Calculated properties

AcCs2F5 [Pnma] / DD-r²SCANH with spin-orbit coupling / theoretical band gap Eg 10.93 eV
AlCoMnPt [P4/nmm] / DFT (r2SCAN) / crystallographic density Dx 10.68 g cm⁻³ / cohesive energy per atom 4.99 eV atom⁻¹ / N(EF) 0.225 per eV per atom
(01-12)-oriented BaK2O2 surface [P-3m1] / r²SCAN+rVV10 / ionization energy (IE) calculated with a semilocal XC functional 2.74 eV / semilocal electron affinity χ = E_vac − EC -0.03 eV
Th2MgZnAs2N2 [P-4m2] / hybrid DFT (HSE06) / theoretical band gap Eg 1.55 eV
Li2O2Sr [P-3m1] / DFT (r2SCAN) / theoretical band gap Eg 4.81 eV
AlCo2Si [Fm-3m] / DFT (r2SCAN) / maximum magnetic moment on an individual atom 0.74 Bohr magnetons / magnetization 0.33 T / unsigned degree of spin polarisation at EF 56 % / energy change from FM to the most stable non-FM ordering 59 meV per magnetic atom
As2Ge2Ir6KSi2Sr2 [I4/mmm] / DFT (r2SCAN) / E_f -0.73 eV atom⁻¹
BaLaN2O3SiY [Fmmm] / DFT (r2SCAN) / cell volume per atom 14.2 A^3/atom